formula	case	method	result
aqueous [AsO(C2H3O2)2(OH)2]⁻ ion	trigonal bipyramidal, singlet, ligand bound by 2 carboxyl O; ligand, in any protonation state: acetate	ωB97M-V/SMD//B3LYP-D4 with no outer waters	highest occupied molecular orbital (HOMO) energy -10.293 eV; LUMO eigenvalue (state may have diffuse character) 0.781 eV; ΔE_solv (continuum model) -265.1 kJ/mol; dipole moment μ about the centre of mass 2.66 D
aqueous [Zr(HPO4)(OH)(H2O)4]⁺	pentagonal bipyramidal, singlet, ligand bound by 2 phosphoryl O, protonated at phosphoryl O; ligand, in any protonation state: phosphate	ωB97M-V/SMD//B3LYP-D4 with no outer waters	highest occupied molecular orbital (HOMO) energy -10.729 eV; LUMO eigenvalue (state may have diffuse character) 0.384 eV; ΔE_solv (continuum model) -583.4 kJ/mol; dipole moment μ about the centre of mass 31.35 D
[Mo(C2H4NO2)(H2O)4]²⁺(aq)	octahedral, quartet, ligand bound by 1 amine N and 1 carboxyl O; ligand, in any protonation state: glycinate	ωB97M-V/SMD//B3LYP-D4 with no outer waters	highest occupied molecular orbital (HOMO) energy -9.096 eV; LUMO eigenvalue (state may have diffuse character) 0.313 eV; ΔE_solv (continuum model) -1033.6 kJ/mol; dipole moment μ about the centre of mass 20.92 D
aqueous [LaF2(OH)(H2O)5] complex	distorted square antiprismatic, singlet	ωB97M-V/SMD//B3LYP-D4 with no outer waters	highest occupied molecular orbital (HOMO) energy -10.125 eV; LUMO eigenvalue (state may have diffuse character) 0.389 eV; ΔE_solv (continuum model) -338.0 kJ/mol; magnitude of the dipole moment 22.14 D
aqueous [Ru(C2H3O2)2(H2O)4] complex	octahedral, singlet, ligand bound by 2 carboxyl O; ligand, in any protonation state: acetate	ωB97M-V/SMD//B3LYP-D4 with no outer waters	highest occupied molecular orbital (HOMO) energy -7.665 eV; LUMO eigenvalue (state may have diffuse character) 0.620 eV; ΔE_solv (continuum model) -157.1 kJ/mol; magnitude of the dipole moment 12.17 D
[Fe(C6H5O7)(OH)(H2O)2]2- in aqueous media	octahedral, quintet, ligand bound by 1 alcohol OH and 2 carboxyl O, protonated at coordinated alcohol O; ligand, in any protonation state: citrate	ωB97M-V/SMD//B3LYP-D4 with no outer waters	highest occupied molecular orbital (HOMO) energy -7.731 eV; LUMO eigenvalue (state may have diffuse character) 0.775 eV; ΔE_solv (continuum model) -843.6 kJ/mol; dipole moment μ about the centre of mass 12.27 D
Au(CH3N5)2(OH)2⁺ (aq)	square planar, singlet, ligand bound by 2 ring N, protonated at ring N ×2; ligand, in any protonation state: 5-aminotetrazolate	ωB97M-V/SMD//B3LYP-D4 with no outer waters	highest occupied molecular orbital (HOMO) energy -9.945 eV; LUMO eigenvalue (state may have diffuse character) -0.712 eV; ΔE_solv (continuum model) -297.1 kJ/mol; dipole moment μ about the centre of mass 0.96 D
aqueous [VO(C6H5O7)(H2O)2]⁻ ion	distorted octahedral, doublet, ligand bound by 1 alcohol O and 2 carboxyl O, protonated at carboxyl O; ligand, in any protonation state: citrate	ωB97M-V/SMD//B3LYP-D4 with no outer waters	highest occupied molecular orbital (HOMO) energy -9.210 eV; LUMO eigenvalue (state may have diffuse character) 0.549 eV; ΔE_solv (continuum model) -356.6 kJ/mol; dipole moment μ about the centre of mass 16.89 D
aqueous [Zn(C2H4NO2)3]⁻ ion	distorted octahedral, singlet, ligand bound by 3 amine N and 3 carboxyl O; ligand, in any protonation state: glycinate	ωB97M-V/SMD//B3LYP-D4 with no outer waters	highest occupied molecular orbital (HOMO) energy -9.395 eV; LUMO eigenvalue (state may have diffuse character) 0.786 eV; ΔE_solv (continuum model) -377.2 kJ/mol; dipole moment μ about the centre of mass 13.57 D
Cu(C3H4N2)2(OH)(H2O)2⁺ (aq)	square pyramidal, doublet, ligand bound by 2 ring N, protonated at ring N ×2; ligand, in any protonation state: pyrazole	ωB97M-V/SMD//B3LYP-D4 with no outer waters	highest occupied molecular orbital (HOMO) energy -9.751 eV; LUMO eigenvalue (state may have diffuse character) -0.195 eV; ΔE_solv (continuum model) -250.5 kJ/mol; dipole moment μ about the centre of mass 5.58 D
[Ge(C3H4O3)(OH)4]2- in aqueous media	octahedral, singlet, ligand bound by 1 alcohol O and 1 carboxyl O; ligand, in any protonation state: L-lactate	ωB97M-V/SMD//B3LYP-D4 with no outer waters	highest occupied molecular orbital (HOMO) energy -9.365 eV; LUMO eigenvalue (state may have diffuse character) 0.907 eV; ΔE_solv (continuum model) -858.0 kJ/mol; dipole moment μ about the centre of mass 5.07 D
aqueous [Hf(C5H7O2)2(OH)2(H2O)] complex	pentagonal bipyramidal, singlet, ligand bound by 4 carbonyl O; ligand, in any protonation state: acetylacetonate	ωB97M-V/SMD//B3LYP-D4 with no outer waters	highest occupied molecular orbital (HOMO) energy -8.939 eV; LUMO eigenvalue (state may have diffuse character) 0.478 eV; ΔE_solv (continuum model) -97.1 kJ/mol; magnitude of the dipole moment 8.01 D
aqueous [Zr(C5H8NO2)(OH)3(H2O)] complex	distorted octahedral, singlet, ligand bound by 1 amine N and 1 carboxyl O; ligand, in any protonation state: L-prolinate	ωB97M-V/SMD//B3LYP-D4 with no outer waters	highest occupied molecular orbital (HOMO) energy -10.012 eV; LUMO eigenvalue (state may have diffuse character) 0.645 eV; ΔE_solv (continuum model) -173.6 kJ/mol; magnitude of the dipole moment 13.26 D
aqueous [Sn(C6H4O2)2]²⁻	distorted seesaw, singlet, ligand bound by 4 phenolic O; ligand, in any protonation state: catecholate	ωB97M-V/SMD//B3LYP-D4 with no outer waters	highest occupied molecular orbital (HOMO) energy -7.028 eV; LUMO eigenvalue (state may have diffuse character) 1.058 eV; ΔE_solv (continuum model) -706.5 kJ/mol; dipole moment μ about the centre of mass 0.29 D
aqueous [Sr(C4H4O6)(H2O)6]	dodecahedral, singlet, ligand bound by 2 carboxyl O, protonated at alcohol O ×2; ligand, in any protonation state: L-tartrate	ωB97M-V/SMD//B3LYP-D4 with no outer waters	highest occupied molecular orbital (HOMO) energy -9.529 eV; LUMO eigenvalue (state may have diffuse character) 0.415 eV; ΔE_solv (continuum model) -281.8 kJ/mol; magnitude of the dipole moment 26.89 D
Cd(C3H3O4)(H2O)5⁺ (aq)	octahedral, singlet, ligand bound by 1 carboxyl O, protonated at carboxyl O; ligand, in any protonation state: malonate	ωB97M-V/SMD//B3LYP-D4 with no outer waters	highest occupied molecular orbital (HOMO) energy -10.371 eV; LUMO eigenvalue (state may have diffuse character) 0.309 eV; ΔE_solv (continuum model) -433.1 kJ/mol; dipole moment μ about the centre of mass 25.15 D
Ce(C2H6O7P2)(H2O)6⁺ (aq)	capped square antiprismatic, doublet, ligand bound by 1 alcohol OH and 2 phosphoryl O, protonated at coordinated alcohol O and phosphoryl O ×2; ligand, in any protonation state: 1-hydroxyethane-1,1-diphosphonate	ωB97M-V/SMD//B3LYP-D4 with no outer waters	highest occupied molecular orbital (HOMO) energy -8.949 eV; LUMO eigenvalue (state may have diffuse character) 0.299 eV; ΔE_solv (continuum model) -592.0 kJ/mol; dipole moment μ about the centre of mass 33.43 D